r2SCAN run on β-K2SO4-type Ba2SiO4 finished: distance to the next valence band = 0.00 eV
r2SCAN+U run on Ni2Pt3O8 [C2/m] finished: shear modulus = 60.7 GPa, Young's modulus = 160 GPa, Poisson ratio = 0.32, density = 9.40 g/cm³, hydrostatic bulk modulus = 135 GPa, universal anisotropy index = 1.3
r2SCAN run on MnPa4O10 [I4/m] finished: formation energy = -3.63 eV per atom
r2SCAN+rVV10 run on ordered Rb0.5Li0.5AgCl2 [I222] finished: calculated least direct gap = 3.03 eV